Within HSE06@PBE, LiPO2H2 (No. 12) is found to have a theoretical lowest direct band-gap energy E_dir of 6.804 eV.